First-principles data

S2 Se1 Zn3 in Cc by strained cells' levels (r²SCAN, without spin-orbit coupling) → deformation potential Ξ of the conduction band 6.6 eV
Mg5Te4S in I-4m2 by strained cells' levels (r²SCAN, without spin-orbit coupling) → deformation potential Ξ of the conduction band 1.1 eV